First-principles data

Calculations on a neutral vacancy on the zinc sublattice (site 3 of 5) in trigonal MgZn5O6 [P3m1, #156] (36-site supercell) with GGA-PBE yield a mean radial displacement of the defect's first coordination shell (positive outward) of 0.277 Å and a largest displacement magnitude among host-lattice atoms of 0.371 Å.
With GGA-PBEsol, we obtain for a neutral vacancy on the aluminum sublattice (site 1 of 2) in trigonal Ga2AlP3 [P3m1, #156] (36-site supercell) a mean radial displacement of the defect's first coordination shell (positive outward) of -0.228 Å and a largest displacement magnitude among host-lattice atoms of 0.232 Å.
With GGA-PBEsol, we obtain for neutral antisite silicon on the germanium sublattice in trigonal GeSi11 [P3m1, #156] (48-site supercell) a mean radial displacement of the defect's first coordination shell (positive outward) of -0.034 Å and a largest displacement magnitude among host-lattice atoms of 0.042 Å.
Calculations on a neutral vacancy on the cadmium sublattice (site 2 of 8) in monoclinic Cd2SSe [Pm, #6] (32-site supercell) with GGA-PBE yield a mean radial displacement of the defect's first coordination shell (positive outward) of 0.007 Å and a largest displacement magnitude among host-lattice atoms of 0.098 Å.
With r²SCAN+rVV10, we obtain for a neutral vacancy on the antimony sublattice (site 2 of 3) in trigonal GeBiSb3Te7 [P3m1, #156] (36-site supercell) a mean radial displacement of the defect's first coordination shell (positive outward) of 0.007 Å and a largest displacement magnitude among host-lattice atoms of 0.206 Å.
With GGA-PBE, we obtain for a neutral vacancy on the arsenic sublattice (site 4 of 6) in triclinic In2Al5PAs6 [P1, #1] (28-site supercell) a mean radial displacement of the defect's first coordination shell (positive outward) of -0.198 Å and a largest displacement magnitude among host-lattice atoms of 1.062 Å.
With GGA-PBEsol, we obtain for neutral antisite silicon on the tin sublattice (site 2 of 5) in trigonal Sn5Si [P-3m1, #164] (36-site supercell) a mean radial displacement of the defect's first coordination shell (positive outward) of -0.172 Å and a largest displacement magnitude among host-lattice atoms of 0.201 Å.
Calculations on neutral antisite silicon on the platinum sublattice in orthorhombic PtNiSi2 [Pmn21, #31] (32-site supercell) with GGA-PBE yield a mean radial displacement of the defect's first coordination shell (positive outward) of -0.006 Å and a largest displacement magnitude among host-lattice atoms of 0.189 Å.
With r²SCAN, we obtain for a neutral vacancy on the titanium sublattice in orthorhombic TiMo [Cmmm, #65] (32-site supercell) a mean radial displacement of the defect's first coordination shell (positive outward) of -0.040 Å and a largest displacement magnitude among host-lattice atoms of 0.148 Å.
With LDA, we obtain for a neutral vacancy on the fluorine sublattice in fluorite strontium fluoride (24-site supercell) a mean radial displacement of the defect's first coordination shell (positive outward) of 0.021 Å and a largest displacement magnitude among host-lattice atoms of 0.021 Å.
With GGA-PBEsol, we obtain for a neutral vacancy on the copper sublattice (16-fold site) in tetragonal LuCu5 [I-4m2, #119] (biaxially strained by -2% in the (001) plane, cell of 24 atoms) a mean radial displacement of the defect's first coordination shell (positive outward) of 0.017 Å and a largest displacement magnitude among host-lattice atoms of 0.045 Å.
Calculations on a neutral vacancy on the gold sublattice (next to 7 In and 1 Sn) in rhombohedral Au2In3Sn [R3m, #160] (24-site supercell) with GGA-PBEsol yield a mean radial displacement of the defect's first coordination shell (positive outward) of -0.128 Å and a largest displacement magnitude among host-lattice atoms of 0.162 Å.
With GGA-PBE, we obtain for a neutral vacancy on the phosphorus sublattice in cristobalite-type boron phosphate [I-4, #82] (30-site supercell) a mean radial displacement of the defect's first coordination shell (positive outward) of -0.236 Å and a largest displacement magnitude among host-lattice atoms of 0.867 Å.
With r²SCAN, we obtain for a neutral vacancy on the oxygen sublattice (site 3 of 3) in orthorhombic NbV3O8 [Cmmm, #65] (24-site supercell) a mean radial displacement of the defect's first coordination shell (positive outward) of 0.282 Å and a largest displacement magnitude among host-lattice atoms of 0.393 Å.
With GGA-PBEsol, we obtain for a neutral vacancy on the magnesium sublattice (next to 8 Li, 2 Mg and 4 Si) in cubic Li2MgSi [P-43m, #215] (32-site supercell) a mean radial displacement of the defect's first coordination shell (positive outward) of -0.241 Å and a largest displacement magnitude among host-lattice atoms of 1.006 Å.
Calculations on a neutral Cd vacancy (site 1 of 2) in BaSrCd4P4 [C2/m] (30-atom cell) with r²SCAN yield a mean radial displacement of the defect's first coordination shell (positive outward) of 0.084 Å and a largest displacement magnitude among host-lattice atoms of 0.249 Å.